Relaxed structures from a DFT study of a Si vacancy near the interface of SiO2 on the polar faces of 4H-SiC (model 4)

They can include metastable forms and reference structures, such as a clean host or a free molecule. Learned potentials proposed many of the starting structures, and made any amorphous part.

A periodic cell (C92H8O62Si117, charge -2, net moment 2 μB), relaxed in r2SCAN:
279
Lattice="11.0972 0 0 -0.4268 11.089 0 -0.2095 -0.4619 25.8273" pbc="T T T"
C 10.021 9.161 0.444
C 1.675 0.55 0.667
C 9.729 1.113 0.725
C 6.706 1.911 0.699
C 0.748 3.325 0.716
C 8.873 4.109 0.651
C -0.062 6.276 0.749
C 2.352 8.405 0.66
C 7.155 9.972 0.706
C 4.171 10.656 0.735
C 5.91 4.703 0.833
C 2.938 5.51 0.794
C 8.035 6.994 0.817
C 5.098 7.727 0.842
C 3.771 2.556 0.854
Si 8.959 10.411 1.217
Si 6.305 0.141 1.26
Si 8.453 2.353 1.301
Si 10.587 4.575 1.337
Si 1.65 6.795 1.283
Si 9.773 7.571 1.263
Si 3.325 0.808 1.396
Si 0.338 1.579 1.362
Si 2.471 3.796 1.361
Si 7.618 5.293 1.385
Si 4.637 6.003 1.37
Si 6.792 8.231 1.385
Si 5.437 3.046 1.53
Si 3.858 8.971 1.524
C 6.35 0.127 3.206
C 8.473 2.347 3.22
C 10.605 4.561 3.239
C 1.669 6.799 3.209
C 9.773 7.534 3.206
C 8.92 10.458 3.176
C 3.362 0.847 3.284
C 0.366 1.6 3.251
C 2.491 3.811 3.267
C 7.629 5.292 3.278
C 4.659 6.017 3.276
C 6.783 8.255 3.276
C 5.48 3.06 3.365
C 3.817 8.984 3.355
C 0.825 9.742 3.356
Si 9.758 1.087 3.829
Si -0.05 6.311 3.824
Si 10.241 9.257 3.805
Si 7.224 9.986 3.836
Si 1.64 0.325 3.858
Si 6.784 1.829 3.883
Si 3.757 2.567 3.912
Si 0.781 3.319 3.866
Si 8.91 4.06 3.869
Si 5.93 4.8 3.913
Si 2.926 5.551 3.855
Si 8.085 7.035 3.861
Si 5.091 7.747 3.911
Si 2.052 8.534 3.861
Si 4.227 10.724 3.894
C 9.757 1.103 5.749
C -0.051 6.289 5.741
C 1.656 0.389 5.786
C 6.785 1.837 5.784
C 3.781 2.581 5.796
C 0.791 3.327 5.765
C 8.912 4.057 5.769
C 5.931 4.801 5.796
C 2.936 5.544 5.758
C 8.064 7.022 5.767
C 5.083 7.754 5.796
C 2.093 8.491 5.786
C 10.179 9.242 5.757
C 7.206 9.985 5.754
C 4.228 10.723 5.787
Si 8.064 0.608 6.399
Si 5.074 1.351 6.41
Si 2.069 2.098 6.402
Si 10.188 2.822 6.39
Si 7.212 3.564 6.405
Si 4.214 4.311 6.388
Si 1.223 5.054 6.368
Si 9.344 5.789 6.376
Si 6.359 6.527 6.404
Si 3.363 7.269 6.394
Si 0.372 8.02 6.372
Si 8.49 8.754 6.379
Si 5.507 9.489 6.4
Si 2.504 10.229 6.386
Si -0.479 10.963 6.374
C -0.055 -0.112 8.288
C 8.059 0.612 8.311
C 5.078 1.35 8.316
C 2.078 2.114 8.299
C 10.189 2.824 8.309
C 7.213 3.566 8.315
C 4.222 4.306 8.28
C 1.227 5.052 8.269
C 9.336 5.784 8.284
C 6.344 6.525 8.301
C 3.368 7.263 8.295
C 0.369 8.012 8.288
C 8.475 8.75 8.292
C 5.504 9.489 8.315
C 2.515 10.233 8.295
Si 1.659 0.385 8.891
Si 9.76 1.098 8.936
Si 6.784 1.844 8.939
Si 3.791 2.587 8.899
Si 0.797 3.34 8.916
Si 8.923 4.064 8.93
Si 5.922 4.796 8.909
Si 2.939 5.531 8.882
Si -0.051 6.278 8.884
Si 8.049 7.02 8.892
Si 5.067 7.764 8.92
Si 2.087 8.502 8.891
Si 10.184 9.255 8.892
Si 7.212 9.981 8.936
Si 4.217 10.712 8.936
C 1.666 0.397 10.774
C 6.784 1.847 10.848
C 3.797 2.58 10.779
C 0.795 3.346 10.824
C 8.926 4.068 10.848
C 5.915 4.789 10.802
C 2.942 5.517 10.759
C -0.048 6.274 10.769
C 8.042 7.017 10.772
C 5.063 7.768 10.825
C 2.086 8.499 10.782
C 10.19 9.26 10.785
C 9.752 1.097 10.856
C 7.213 9.985 10.851
C 4.218 10.709 10.856
Si 9.766 7.517 11.336
Si 3.37 0.884 11.437
Si 0.372 1.611 11.417
Si 5.475 3.063 11.447
Si 2.527 3.791 11.418
Si 7.616 5.292 11.419
Si 4.63 6.03 11.399
Si 1.671 6.754 11.359
Si 6.781 8.256 11.436
Si 0.815 9.76 11.365
Si 6.357 0.123 11.486
Si 8.489 2.349 11.492
Si 10.63 4.588 11.495
Si 3.765 8.979 11.484
Si 8.919 10.451 11.518
C 1.706 6.701 13.207
C 9.759 7.515 13.159
C 0.855 9.807 13.214
C 0.357 1.617 13.281
C 2.64 3.673 13.325
C 7.577 5.279 13.308
C 4.61 6.033 13.275
C 6.787 8.248 13.335
C 6.354 0.126 13.393
C 3.406 1.035 13.362
C 8.47 2.362 13.423
C 5.321 3.017 13.371
C 10.657 4.612 13.514
C 3.744 8.98 13.471
C 8.925 10.42 13.564
C 3.783 2.581 13.794
Si 8.107 7.019 13.83
Si 1.674 0.426 13.878
Si 5.822 4.778 13.901
Si 2.942 5.466 13.878
Si 0.011 6.483 13.947
Si 5.096 7.711 13.939
Si 1.911 8.431 13.94
Si 9.786 1.115 14.013
Si 6.737 1.864 14.015
Si 0.868 3.292 13.969
Si 8.87 4.115 14.027
Si 10.357 9.11 13.952
Si 4.193 10.762 13.981
Si 7.14 9.942 14.075
H 3.766 2.596 14.888
C 0.39 8.018 15.166
O 8.43 6.977 15.447
O 1.501 0.455 15.531
O 5.655 4.894 15.534
O 2.828 5.434 15.513
O 10.059 1.226 15.649
O 6.923 1.922 15.648
O 0.895 3.032 15.618
O 5.368 7.499 15.559
O 4.242 10.688 15.627
O 8.599 4.343 15.655
O 6.753 9.863 15.706
Si 0.476 1.553 16.186
H 0.391 8.074 16.247
Si 8.45 5.739 16.498
Si 5.604 6.2 16.515
Si 5.436 10.217 16.627
Si 2.892 5.494 17.122
Si 6.713 1.853 17.245
O 7.038 6.014 17.307
O 9.776 5.727 17.407
O 1.434 6.096 17.519
O 4.3 6.263 17.484
O 6.242 0.361 17.589
O 5.506 2.866 17.581
O 0.577 1.484 17.773
O 4.843 9.197 17.762
O 3.182 4.107 17.905
O 8.008 2.04 18.215
Si -0.029 6.211 18.232
O -0.357 7.774 18.526
Si 4.457 3.434 18.666
O 10.499 10.391 19.105
Si 0.234 0.882 19.231
Si 4.562 9.617 19.322
O 3.919 -0.264 19.471
O 3.737 2.28 19.486
O 0.043 5.246 19.546
Si -0.025 8.954 19.587
O 5.383 4.318 19.68
O 1.579 9.001 19.717
O 10.105 1.779 19.81
Si 8.483 1.971 19.785
O 5.944 9.995 20.002
O 1.576 0.938 20.134
Si 3.196 0.971 20.214
O 2.241 6.467 20.207
O 4.011 8.358 20.183
O 7.905 3.377 20.39
Si 2.507 8.019 20.616
O 7.936 0.755 20.713
Si 1.079 5.461 20.762
Si 6.427 3.897 20.872
O 8.254 9.272 20.886
O 10.567 8.476 21.038
Si 7.064 10.329 21.081
O 1.803 4.159 21.398
O 5.781 2.604 21.588
O 8.563 6.758 21.706
O 3.639 1.091 21.772
Si 9.153 8.27 21.788
O 6.54 5.152 21.873
O 0.38 6.189 22.017
O 2.116 8.217 22.181
Si 4.56 2.174 22.542
O 6.559 10.06 22.592
Si 7.499 6.116 22.758
Si 2.42 4.382 22.912
O 3.772 3.527 22.95
Si 1.353 7.046 23.042
O 2.588 5.967 23.283
O 6.634 7.38 23.376
O 9.19 8.608 23.355
Si 6.245 8.949 23.749
O 5.198 1.55 23.893
O 8.244 5.166 23.875
O 4.63 9.037 23.921
O 7.636 2.555 24.047
O 2.945 -0.383 24.122
O 1.004 1.439 24.065
O 10.109 3.234 24.093
O 1.441 3.938 24.081
O -0.045 10.069 24.057
O 0.288 7.481 24.153
Si 8.649 3.725 24.593
Si 10.329 8.705 24.577
Si 1.447 -0.005 24.679
Si 0.466 2.826 24.699
Si 6.267 2.277 24.884
Si 3.46 9.621 24.87
O 6.991 9.496 25.066
O 5.737 3.836 25.232
O 2.454 8.29 25.156
H 9.546 0.674 25.453
H 2.774 5.058 25.532
H -0.269 5.796 25.481
H 3.619 2.097 25.587
H 7.787 6.554 25.555
H 4.816 7.281 25.577

A periodic cell (C92H8O62Si117, charge -4), relaxed in r2SCAN:
279
Lattice="11.0972 0 0 -0.4268 11.089 0 -0.2095 -0.4619 25.8273" pbc="T T T"
C 9.992 9.154 0.446
C 1.674 0.522 0.661
C 9.736 1.113 0.726
C 6.711 1.913 0.702
C 0.74 3.336 0.712
C 8.873 4.111 0.655
C 2.313 8.418 0.666
C 7.153 9.978 0.715
C 4.164 10.656 0.723
C 5.913 4.712 0.841
C 2.933 5.502 0.798
C -0.061 6.285 0.758
C 8.034 6.994 0.828
C 5.1 7.733 0.846
C 3.792 2.566 0.865
Si 6.286 0.137 1.25
Si 8.962 10.414 1.218
Si 3.277 0.808 1.35
Si 0.386 1.549 1.325
Si 8.463 2.348 1.298
Si 10.596 4.581 1.331
Si 1.662 6.823 1.275
Si 9.774 7.576 1.266
Si 2.471 3.788 1.351
Si 7.617 5.296 1.387
Si 4.628 6.011 1.364
Si 6.786 8.234 1.386
Si 5.438 3.052 1.53
Si 3.811 8.963 1.504
C 6.341 0.123 3.203
C 0.364 1.593 3.24
C 8.47 2.343 3.22
C 10.602 4.558 3.239
C 1.664 6.794 3.213
C 9.764 7.528 3.215
C 8.913 10.453 3.182
C 3.349 0.839 3.269
C 2.486 3.806 3.266
C 7.623 5.288 3.283
C 4.652 6.014 3.276
C 6.776 8.253 3.281
C 3.801 8.98 3.348
C 5.476 3.057 3.368
C 0.803 9.72 3.392
Si 1.63 0.306 3.836
Si 9.763 1.083 3.816
Si 2.917 5.547 3.848
Si -0.053 6.308 3.818
Si 10.238 9.25 3.812
Si 7.217 9.985 3.831
Si 6.779 1.824 3.875
Si 3.747 2.553 3.898
Si 0.778 3.307 3.854
Si 8.908 4.057 3.864
Si 5.922 4.797 3.908
Si 8.079 7.033 3.861
Si 5.076 7.749 3.901
Si 2.034 8.532 3.861
Si 4.209 10.721 3.874
C 9.753 1.098 5.747
C -0.056 6.285 5.744
C 1.65 0.384 5.787
C 6.78 1.833 5.782
C 3.775 2.576 5.793
C 0.786 3.322 5.764
C 8.908 4.053 5.77
C 5.925 4.797 5.796
C 2.93 5.539 5.76
C 8.056 7.017 5.772
C 5.075 7.749 5.795
C 2.09 8.481 5.797
C 10.163 9.234 5.774
C 7.197 9.981 5.757
C 4.219 10.718 5.781
Si 8.06 0.603 6.393
Si 5.066 1.345 6.401
Si 2.063 2.089 6.396
Si 10.185 2.816 6.384
Si 7.206 3.56 6.399
Si 4.206 4.304 6.383
Si 1.218 5.049 6.365
Si 9.34 5.786 6.375
Si 6.352 6.524 6.401
Si 3.356 7.263 6.395
Si 0.366 8.017 6.373
Si 8.48 8.749 6.385
Si 5.497 9.486 6.394
Si 2.496 10.222 6.381
Si 10.614 10.956 6.37
C -0.061 -0.117 8.292
C 8.054 0.608 8.31
C 5.073 1.346 8.312
C 2.073 2.108 8.3
C 10.185 2.821 8.308
C 7.208 3.562 8.312
C 4.216 4.301 8.28
C 1.222 5.048 8.271
C 9.332 5.781 8.287
C 6.34 6.52 8.302
C 3.364 7.257 8.301
C 0.364 8.008 8.295
C 8.467 8.745 8.301
C 5.496 9.485 8.313
C 2.51 10.227 8.297
Si 1.654 0.378 8.892
Si 9.756 1.094 8.932
Si 6.779 1.839 8.934
Si 3.786 2.582 8.895
Si 0.794 3.335 8.913
Si 8.918 4.06 8.926
Si 5.916 4.792 8.905
Si 2.934 5.527 8.885
Si -0.055 6.274 8.889
Si 8.045 7.016 8.895
Si 5.062 7.758 8.918
Si 2.082 8.497 8.896
Si 10.179 9.25 8.897
Si 7.204 9.976 8.934
Si 4.211 10.708 8.932
C 1.661 0.389 10.778
C 6.78 1.844 10.845
C 3.793 2.575 10.778
C 0.792 3.34 10.821
C 8.92 4.064 10.842
C 5.911 4.785 10.802
C 2.936 5.513 10.764
C -0.051 6.27 10.776
C 8.041 7.013 10.777
C 5.061 7.763 10.822
C 2.083 8.494 10.79
C 10.186 9.257 10.793
C 7.207 9.982 10.848
C 9.748 1.095 10.852
C 4.214 10.707 10.851
Si 3.366 0.878 11.435
Si 0.368 1.605 11.415
Si 5.471 3.059 11.444
Si 2.523 3.787 11.416
Si 7.614 5.289 11.418
Si 4.625 6.028 11.397
Si 1.664 6.753 11.378
Si 9.767 7.514 11.351
Si 6.777 8.253 11.434
Si 0.812 9.75 11.384
Si 6.352 0.12 11.481
Si 8.486 2.346 11.488
Si 10.625 4.579 11.497
Si 3.768 8.977 11.487
Si 8.911 10.451 11.521
C 1.703 6.695 13.227
C 9.757 7.51 13.173
C 0.856 9.802 13.235
C 0.353 1.61 13.28
C 2.636 3.666 13.323
C 7.575 5.276 13.308
C 4.609 6.031 13.275
C 6.786 8.247 13.333
C 6.349 0.129 13.39
C 3.404 1.03 13.36
C 8.464 2.363 13.421
C 5.318 3.015 13.369
C 3.761 8.982 13.449
C 10.649 4.593 13.489
C 8.91 10.429 13.54
C 3.779 2.575 13.792
Si 8.107 7.02 13.829
Si 1.672 0.418 13.878
Si 5.822 4.777 13.894
Si 2.936 5.461 13.877
Si 5.093 7.715 13.929
Si 9.778 1.109 13.999
Si 6.735 1.864 14.007
Si 0.857 3.288 13.956
Si 8.874 4.114 14.018
Si 0.008 6.479 13.988
Si 1.912 8.426 14.001
Si 10.354 9.105 13.995
Si 4.191 10.754 13.969
Si 7.14 9.946 14.061
H 3.763 2.591 14.885
C 0.374 8.009 15.189
O 1.511 0.474 15.535
O 5.662 4.893 15.531
O 2.841 5.401 15.516
O 8.398 6.98 15.454
O 10.053 1.218 15.641
O 6.922 1.927 15.645
O 0.875 3.041 15.611
O 5.366 7.5 15.555
O 4.242 10.686 15.621
O 8.617 4.349 15.655
O 6.757 9.869 15.699
Si 0.467 1.557 16.173
H 0.379 8.063 16.268
Si 8.45 5.741 16.497
Si 5.605 6.201 16.507
Si 5.438 10.219 16.615
Si 2.894 5.489 17.119
Si 6.719 1.855 17.239
O 7.034 6.005 17.311
O 9.762 5.742 17.432
O 1.434 6.08 17.522
O 4.302 6.261 17.48
O 6.239 0.365 17.582
O 5.521 2.876 17.586
O 0.564 1.493 17.765
O 4.855 9.2 17.759
O 3.19 4.108 17.913
O 8.015 2.034 18.21
Si -0.026 6.22 18.238
O -0.332 7.79 18.521
Si 4.469 3.441 18.67
O 10.51 10.398 19.109
Si 0.242 0.889 19.226
Si 4.58 9.619 19.32
O 3.941 -0.259 19.47
O 3.756 2.279 19.482
O 0.043 5.278 19.57
Si -0.01 8.962 19.594
O 5.391 4.326 19.685
O 1.593 9.023 19.733
O 10.111 1.784 19.809
Si 8.488 1.972 19.783
O 5.97 9.985 19.993
O 1.592 0.949 20.115
Si 3.211 0.974 20.214
O 2.249 6.489 20.202
O 4.024 8.365 20.18
O 7.907 3.378 20.383
Si 2.52 8.034 20.63
O 7.941 0.755 20.706
Si 1.089 5.492 20.782
Si 6.433 3.902 20.879
O 8.277 9.279 20.89
O 10.578 8.473 21.035
Si 7.08 10.326 21.086
O 1.814 4.179 21.393
O 5.785 2.608 21.586
O 8.571 6.764 21.705
O 3.653 1.093 21.767
Si 9.171 8.274 21.805
O 6.553 5.16 21.869
O 0.417 6.22 22.045
O 2.149 8.228 22.193
Si 4.567 2.176 22.55
O 6.572 10.067 22.591
Si 7.507 6.128 22.766
O 3.775 3.529 22.938
Si 2.423 4.387 22.918
Si 1.397 7.073 23.092
O 2.619 5.968 23.287
O 6.633 7.391 23.363
O 9.205 8.605 23.364
Si 6.236 8.96 23.756
O 5.211 1.556 23.892
O 8.245 5.174 23.876
O 4.628 9.063 23.895
O 0.984 1.442 24.032
O 7.635 2.568 24.045
O 2.928 -0.395 24.109
O 10.109 3.251 24.089
O 1.433 3.944 24.069
O -0.053 10.093 24.056
O 0.297 7.498 24.166
Si 8.653 3.731 24.603
Si 10.348 8.732 24.603
Si 1.444 0.013 24.734
Si 0.467 2.817 24.699
Si 6.272 2.285 24.898
Si 3.436 9.609 24.864
O 2.512 8.226 25.119
O 6.988 9.495 25.069
O 5.744 3.845 25.234
H 9.544 0.663 25.453
H 2.77 5.055 25.535
H -0.271 5.803 25.491
H 3.627 2.102 25.599
H 7.789 6.557 25.566
H 4.811 7.287 25.581

A periodic cell (C92H8O62Si117, charge -1, net moment 3 μB), relaxed in r2SCAN:
279
Lattice="11.0972 0 0 -0.4268 11.089 0 -0.2095 -0.4619 25.8273" pbc="T T T"
C 10.009 9.16 0.454
C 8.879 4.116 0.647
C 1.663 0.513 0.684
C 9.732 1.125 0.725
C 6.71 1.915 0.693
C 0.751 3.328 0.713
C 2.352 8.41 0.658
C 7.167 9.97 0.694
C 4.178 10.659 0.732
C 3.775 2.557 0.846
C 5.919 4.71 0.822
C 2.945 5.509 0.786
C -0.054 6.275 0.753
C 8.048 7.013 0.804
C 5.103 7.729 0.836
Si 6.308 0.15 1.255
Si 8.451 2.366 1.3
Si 10.593 4.569 1.337
Si 1.663 6.788 1.277
Si 9.779 7.531 1.303
Si 8.936 10.456 1.25
Si 3.32 0.81 1.383
Si 0.352 1.582 1.354
Si 2.476 3.796 1.356
Si 7.625 5.297 1.378
Si 4.642 6.004 1.364
Si 6.791 8.236 1.386
Si 5.441 3.051 1.522
Si 3.864 8.976 1.518
C 6.348 0.129 3.2
C 0.361 1.606 3.246
C 8.471 2.351 3.217
C 10.604 4.563 3.236
C 1.667 6.795 3.202
C 9.767 7.528 3.216
C 8.911 10.463 3.182
C 3.359 0.848 3.275
C 2.49 3.811 3.261
C 7.627 5.294 3.27
C 4.659 6.018 3.269
C 6.782 8.257 3.273
C 3.816 8.986 3.348
C 5.479 3.061 3.357
C 0.804 9.737 3.394
Si 9.755 1.102 3.837
Si -0.048 6.302 3.834
Si 10.197 9.248 3.83
Si 7.208 9.989 3.843
Si 1.642 0.362 3.859
Si 6.781 1.833 3.884
Si 3.759 2.57 3.909
Si 0.782 3.325 3.867
Si 8.908 4.063 3.871
Si 5.927 4.8 3.911
Si 2.93 5.546 3.854
Si 8.071 7.029 3.87
Si 5.089 7.744 3.911
Si 2.074 8.507 3.865
Si 4.226 10.728 3.894
C 9.753 1.105 5.747
C -0.053 6.289 5.74
C 1.651 0.381 5.774
C 6.782 1.839 5.779
C 3.778 2.581 5.79
C 0.788 3.327 5.761
C 8.909 4.058 5.766
C 5.929 4.801 5.79
C 2.933 5.545 5.752
C 8.059 7.021 5.766
C 5.079 7.755 5.791
C 2.084 8.496 5.774
C 10.176 9.243 5.754
C 7.202 9.987 5.752
C 4.225 10.725 5.781
Si 8.059 0.611 6.403
Si 5.072 1.353 6.412
Si 2.068 2.1 6.4
Si 10.185 2.825 6.394
Si 7.209 3.565 6.408
Si 4.212 4.31 6.388
Si 1.222 5.053 6.372
Si 9.34 5.787 6.381
Si 6.353 6.526 6.407
Si 3.362 7.267 6.393
Si 0.368 8.016 6.378
Si 8.479 8.753 6.385
Si 5.502 9.489 6.404
Si 2.506 10.231 6.388
Si 10.612 10.967 6.379
C -0.058 -0.113 8.284
C 8.055 0.613 8.309
C 5.075 1.35 8.312
C 2.074 2.11 8.292
C 10.186 2.825 8.306
C 7.21 3.566 8.312
C 4.218 4.306 8.275
C 1.224 5.051 8.266
C 9.333 5.784 8.282
C 6.34 6.525 8.298
C 3.363 7.265 8.287
C 0.366 8.013 8.284
C 8.473 8.751 8.288
C 5.501 9.49 8.312
C 2.512 10.233 8.289
Si 1.656 0.385 8.894
Si 9.756 1.099 8.939
Si 6.781 1.845 8.942
Si 3.788 2.586 8.9
Si 0.794 3.339 8.918
Si 8.919 4.063 8.934
Si 5.918 4.795 8.911
Si 2.936 5.531 8.883
Si -0.054 6.276 8.886
Si 8.045 7.019 8.895
Si 5.063 7.765 8.922
Si 2.084 8.503 8.894
Si 10.181 9.255 8.895
Si 7.209 9.982 8.939
Si 4.214 10.713 8.939
C 1.663 0.396 10.77
C 6.781 1.847 10.845
C 3.793 2.58 10.775
C 0.792 3.345 10.821
C 8.923 4.068 10.846
C 5.911 4.789 10.8
C 2.939 5.517 10.755
C -0.051 6.274 10.766
C 8.039 7.017 10.769
C 5.059 7.768 10.822
C 2.083 8.499 10.779
C 10.186 9.26 10.782
C 7.21 9.984 10.848
C 9.749 1.096 10.853
C 4.214 10.708 10.853
Si 9.763 7.517 11.337
Si 3.368 0.884 11.438
Si 0.369 1.611 11.418
Si 5.471 3.063 11.448
Si 2.524 3.791 11.418
Si 7.613 5.291 11.421
Si 4.627 6.03 11.4
Si 1.668 6.753 11.36
Si 6.777 8.255 11.437
Si 0.812 9.759 11.366
Si 6.353 0.123 11.486
Si 8.486 2.349 11.494
Si 10.628 4.587 11.497
Si 3.762 8.979 11.486
Si 8.916 10.451 11.52
C 1.703 6.7 13.205
C 9.756 7.514 13.158
C 0.852 9.806 13.212
C 0.354 1.616 13.279
C 2.637 3.673 13.323
C 7.574 5.279 13.307
C 4.607 6.033 13.274
C 6.784 8.247 13.333
C 6.351 0.125 13.39
C 3.404 1.034 13.36
C 8.467 2.361 13.421
C 5.317 3.016 13.369
C 10.654 4.611 13.511
C 3.741 8.98 13.469
C 8.923 10.42 13.559
C 3.78 2.581 13.793
Si 8.104 7.018 13.831
Si 1.671 0.425 13.878
Si 5.819 4.777 13.902
Si 2.938 5.465 13.88
Si 0.008 6.482 13.946
Si 5.093 7.71 13.94
Si 1.908 8.43 13.94
Si 9.783 1.114 14.012
Si 6.734 1.864 14.015
Si 0.865 3.291 13.97
Si 8.867 4.115 14.028
Si 10.354 9.11 13.951
Si 4.191 10.761 13.982
Si 7.138 9.942 14.074
H 3.763 2.596 14.886
C 0.387 8.018 15.164
O 8.429 6.977 15.447
O 1.499 0.453 15.529
O 5.651 4.894 15.534
O 2.819 5.435 15.513
O 10.057 1.223 15.648
O 6.921 1.921 15.647
O 0.892 3.029 15.617
O 5.365 7.498 15.558
O 4.243 10.687 15.627
O 8.599 4.344 15.655
O 6.754 9.861 15.703
Si 0.473 1.549 16.186
H 0.389 8.075 16.246
Si 8.448 5.739 16.499
Si 5.6 6.2 16.516
Si 5.439 10.215 16.626
Si 2.887 5.493 17.123
Si 6.713 1.851 17.244
O 7.035 6.014 17.306
O 9.772 5.732 17.41
O 1.431 6.095 17.527
O 4.295 6.262 17.483
O 6.248 0.357 17.59
O 5.502 2.86 17.581
O 0.574 1.475 17.773
O 4.849 9.193 17.761
O 3.179 4.105 17.904
O 8.008 2.043 18.213
Si -0.033 6.211 18.236
O -0.359 7.773 18.543
Si 4.454 3.431 18.663
O 10.492 10.39 19.123
Si 0.234 0.881 19.234
Si 4.566 9.614 19.318
O 3.926 -0.265 19.468
O 3.736 2.282 19.494
O 0.036 5.249 19.556
Si -0.025 8.956 19.598
O 5.381 4.315 19.679
O 1.578 9.007 19.733
O 10.107 1.783 19.812
Si 8.487 1.976 19.78
O 5.949 9.983 20.006
O 1.577 0.935 20.135
Si 3.197 0.967 20.21
O 2.239 6.468 20.218
O 4.014 8.358 20.184
O 7.908 3.38 20.391
Si 2.512 8.021 20.617
O 7.938 0.758 20.711
Si 1.076 5.459 20.764
Si 6.426 3.892 20.864
O 8.258 9.275 20.905
O 10.572 8.475 21.057
Si 7.066 10.336 21.079
O 1.804 4.157 21.401
O 5.788 2.597 21.586
O 8.562 6.75 21.706
O 3.642 1.08 21.771
Si 9.152 8.259 21.784
O 6.534 5.143 21.876
O 0.387 6.184 22.034
O 2.128 8.216 22.19
Si 4.565 2.165 22.532
O 6.566 10.069 22.597
Si 7.49 6.109 22.751
O 3.779 3.518 22.949
Si 2.432 4.374 22.906
Si 1.378 7.035 23.039
O 2.605 5.958 23.29
O 6.636 7.38 23.373
O 9.191 8.576 23.372
Si 6.25 8.95 23.739
O 5.203 1.544 23.89
O 8.239 5.172 23.881
O 4.64 9.042 23.928
O 7.644 2.554 24.046
O 2.944 -0.382 24.13
O 0.994 1.433 24.074
O 10.116 3.247 24.092
O 1.456 3.933 24.084
O -0.04 10.072 24.066
O 0.316 7.478 24.168
Si 10.36 8.697 24.526
Si 8.652 3.729 24.583
Si 1.453 0.001 24.699
Si 0.47 2.83 24.694
Si 6.269 2.278 24.873
Si 3.466 9.625 24.867
O 7.019 9.479 25.06
O 5.739 3.837 25.226
O 2.467 8.287 25.157
H 9.54 0.673 25.453
H 2.781 5.054 25.523
H -0.278 5.799 25.485
H 7.798 6.56 25.541
H 3.621 2.1 25.579
H 4.824 7.283 25.571
